DFT results

Task: estimate the DFT-r2SCAN result for ZnMgSr2 [P4/mmm].
Answer: absorption cross section per unit volume of a small sphere in water from 400 to 700 nm 37 μm²/μm³ and absorption cross section per unit volume of a small sphere in water from 700 to 1350 nm 8.1 μm²/μm³

Task: estimate the DFT-r2SCAN result for AgZr2N [Cmcm].
Answer: heat of formation -1.05 eV/atom

Task: estimate the r2SCAN+U result for Li4CrO9P2 [P-1].
Answer: number of electrons in occupied 3d states per Cr atom 4.0, normalized first moment of the occupied Cr 3d projected density of states about the VBM -3.46 eV, number of electrons in occupied 3p states per P atom 1.1, normalized first moment of the occupied P 3p projected density of states about the VBM -5.50 eV, number of electrons in occupied 2p states per O atom 5.1 and normalized first moment of the occupied O 2p projected density of states about the VBM -3.33 eV

Task: estimate the DFT-r2SCAN result for CuCaP [P-6m2].
Answer: heat of formation -0.96 eV/atom